Formula; System; Theory; Remark; ⁷¹Ga C_Q [MHz]; ηQ
amorphous InGaZnO4 (cooled at 3 K/ps); "Ga atom (bonded to 4 O; to 5 O without the defect; 2.05 Å from the defect) at an O vacancy holding one H (charge -1; as H on metal; the missing O was bonded to 2 Ga and 1 Zn; nearest metals Zn at 1.4 Å, Ga at 1.4 Å, Ga at 2.0 Å, Zn at 3.4 Å and Zn at 3.7 Å)"; DFT-r2SCAN; "such values missed their lab check; a learned potential made the glass; it may ionize in a larger cell; metals trap two of the electrons, and in HSE06 such forms are almost never as stable as charge +1"; -26.3; 0.48
Ga2O3 in the amorphous state; "Ga atom (bonded to 4 O; 2.80 Å from the defect) at interstitial H (charge +1; as a hydroxyl; nearest metals Ga at 2.3 Å, Ga at 2.6 Å, Ga at 2.7 Å, Ga at 2.8 Å and Ga at 2.9 Å)"; DFT-r2SCAN; "such values missed their lab check; a learned potential made the glass; includes a lasting rearrangement of the glass"; -21.7; 0.50
amorphous indium gallium zinc oxide with an atomic ratio of In:Ga:Zn = 2:2:1; "Ga atom (bonded to 4 O; 3.71 Å from the defect) (the higher in coupling of 2 such) at interstitial H (charge -1; as H on metal; nearest metals In at 1.9 Å, In at 1.9 Å, Zn at 3.0 Å, Ga at 3.3 Å and In at 3.4 Å)"; DFT-r2SCAN; "such values missed their lab check; a learned potential made the glass; usually not the lowest form at this charge"; -10.6; 0.89
amorphous indium-gallium oxide (1:5 In:Ga); "Ga atom (neighbours O at 1.81, 1.82, 1.85 and 1.91 Å; nearest metal Ga at 3.17 Å; 2.41 Å from the defect) at interstitial H (charge +1; as a hydroxyl; nearest metals Ga at 2.3 Å, Ga at 2.4 Å, Ga at 2.5 Å, In at 3.1 Å and In at 3.2 Å)"; LAK on r2SCAN geometries; "such values missed their lab check; a learned potential made the glass"; 15.0; 0.24